Computed values

rhombohedral HfZr3WC5 (R3m, No. 160), Ta_Hf center, 1-in-4 replacement; PET-OMAD-S (machine-learned potential) (remark: doubtful: the cells may differ in a second way, such as a distortion that only some of them made, so their differences needn't come from the stated change); substitution energy: 0.47 eV
CsCl-type ZrZn, Cu_Zn center, 1-in-16 replacement; r²SCAN; substitution energy: 0.49 eV
trigonal Ca3ZnAl3Ge2 (P31m, No. 157), Cu_Ge center, 1-in-6 replacement; r²SCAN; substitution energy: 1.23 eV
hexagonal MgCo6AsP3 (P-6m2, No. 187), Mn_Co center (4-fold site), 1-in-18 replacement; rev-vdW-DF2 (remark: doubtful: it includes the strain energy of another functional's geometry); substitution energy: 0.40 eV
WTi2C2Si (P63/mmc), Bi substituting for Si, 1 in 8; r²SCAN; substitution energy: 1.54 eV
Cs2SrCdAs2 (P-4m2), Ra substituting for Cs, 1 in 8; PBEsol+SOC; substitution energy: -0.04 eV
monoclinic MnPtSe4 (C2/m, No. 12), Cr_Mn center, 1-in-6 replacement; vdW-DF2 (remark: not the ground state); substitution energy: -0.09 eV
tetragonal Ba4In2O (I41/amd, No. 141), Zn_In center, 1-in-8 replacement; r²SCAN; substitution energy: 1.22 eV
tetragonal CsCl2 (I4/mmm, No. 139), Ba_Cs center, 1-in-10 replacement; r²SCAN (remark: doubtful: the cell's symmetry or starting geometry may have kept it from a lower structure); substitution energy: -2.85 eV
A15 Mo3Ge (Pm-3n), Au substituting for Mo, 1 in 24; PET-OMat-S (machine-learned potential); substitution energy: 2.41 eV
hexagonal La2PtAs2 (P63/mmc, No. 194), Sn_As center (6-fold site), 1-in-12 replacement; r2SCAN+D3(BJ); substitution energy: 2.48 eV
triclinic Cd4Hg3S6Se (P1, No. 1), P_S center (site 6 of 6), 1-in-12 replacement; r²SCAN; substitution energy: 1.95 eV
double perovskite Ba2NiOsO6, La_Ba center, 1-in-8 replacement; MS1 (remark: doubtful: it includes the strain energy of another functional's geometry); substitution energy: -2.00 eV
hexagonal ScAgGa (P63/mmc, No. 194), Ta_Sc center, 1-in-12 replacement; optPBE-vdW (remark: doubtful: it includes the strain energy of another functional's geometry); substitution energy: 1.51 eV
LaMn4Al8 (C2/m), Ge substituting for Al (10-fold site), 1 in 16; HSE (remark: not the ground state; doubtful); substitution energy: 0.30 eV
hexagonal LaCu4Ga6 (P-6m2, No. 187), Cd_Ga center (12-fold site), 1-in-18 replacement; r²SCAN; substitution energy: 0.33 eV
orthorhombic HfCrSi (Pnma, No. 62), Ta_Hf center, 1-in-8 replacement; r2SCAN+rVV10; substitution energy: 0.49 eV
tetragonal RbCu4Se3 (P4/mmm, No. 123), Au_Cu center, 1-in-16 replacement; optB88-vdW (remark: doubtful: it includes the strain energy of another functional's geometry); substitution energy: 0.54 eV
tetragonal STO (I4/mcm, No. 140), substitutional vanadium impurity at the Sr site, 1-in-8 replacement; GGA-PBEsol; substitution energy: 5.74 eV
monoclinic ZrNbB2 (C2, No. 5), Ga_B center (9-fold site), 1-in-14 replacement; MS-PBEl; substitution energy: 1.67 eV
triclinic Re2SSe3 (P-1, No. 2), Sb_Se center (site 2 of 3), 1-in-18 replacement; PET-OMat-S+D3(BJ) (machine-learned potential); substitution energy: 1.49 eV
Ba2Sr2Ca3 (R-3m), Hf substituting for Ca (next to 3 Ba, 1 Ca and 4 Sr), 1 in 12; GGA-PBEsol; substitution energy: 2.32 eV
tetragonal strontium hafnate, C_O center (6-fold site), 1-in-18 replacement; HSE (remark: doubtful: it includes the strain energy of another functional's geometry); substitution energy: 8.99 eV
Cu3NbS2Te2 (Cmm2), Bi substituting for Te, 1 in 8; SG4; substitution energy: 1.70 eV
monoclinic tungsten monoboride (C2/c, No. 15), Se_B center, 1-in-14 replacement; N12 (remark: doubtful: it includes the strain energy of another functional's geometry); substitution energy: 5.32 eV
triclinic NiCu7Zn4 (P-1, No. 2), Fe_Cu center (next to 7 Cu, 2 Ni and 3 Zn), 1-in-14 replacement; HSE (remark: doubtful: it includes the strain energy of another functional's geometry); substitution energy: 0.21 eV
orthorhombic CuCoSnS4 (Imma, No. 74), Sb_Co center, 1-in-4 replacement; r2SCAN+rVV10 (remark: doubtful: it includes the strain energy of another functional's geometry); substitution energy: 1.37 eV
tetragonal Mg2La3Ag (P4/mmm, No. 123), Zn_Ag center, 1-in-4 replacement; PET-OMAD-S (machine-learned potential) (remark: doubtful: it relaxed to a cell whose proportions differ from the given one's by over 8%); substitution energy: -0.05 eV
triclinic NaAgCl6 (P-1, No. 2), S_Cl center (3-fold site), 1-in-24 replacement; HSE06+D3(BJ); substitution energy: 2.05 eV
trigonal YIrZn (P31m, No. 157), Cu_Zn center, 1-in-9 replacement; HSE (remark: doubtful: it includes the strain energy of another functional's geometry); substitution energy: 0.64 eV
SrAu2Cu (R-3m), Ni substituting for Cu, 1 in 8; GGA-PBEsol; substitution energy: 0.34 eV
monoclinic Bi3SbSe3Te3 (Cm, No. 8), As_Bi center (site 1 of 3), 1-in-12 replacement; HSE06+D3(BJ) (remark: doubtful: it includes the strain energy of another functional's geometry); substitution energy: 0.80 eV